According to HSE06-D3(BJ)//r2SCAN+rVV10 with a ωB97M-V cluster correction, the etch step (*O)2SiF2 + CF4(g) → (*O)SiF3 + *OCF3 (CF4 breaking the Si-O back bond; once the site has reacted with 1 HF) on amorphous SiO₂ slab carrying 4.1 F atoms per nm² of surface (Si site with initial bond lengths Si-F 1.56, 1.57 Å and Si-O 1.60, 1.60 Å, breaking the 1.60 Å bond, 1.45 nm² cell) (remark: not checked against measurements; one patch of a glass that a learned potential made; one site of one small amorphous model; the surface is metastable, as it has a lower form) has an adsorption energy E_ads before reaction (negative = exothermic) of -0.19 eV and a ΔE_rxn from isolated reactants to product of -0.22 eV.